compound	space group	case	theory	remark	orientationally averaged effective hole mass (harmonic average) [m_0]
Li3PSe4	Pmn21	-2.4% biaxial strain in the (010) plane, other dimensions held	DFT-r2SCAN	doubtful	1.242